DFT results

DFT-PBEsol gives SiSn (P63mc) a calculated density of 4.527 g/cm^3, an average distance from each atom to its closest neighbor of 2.592 angstrom, a cell length a of 4.226 angstrom, a cell length c of 6.961 angstrom and a d<sub>min</sub>(Sn–any atom) of 2.592 angstrom.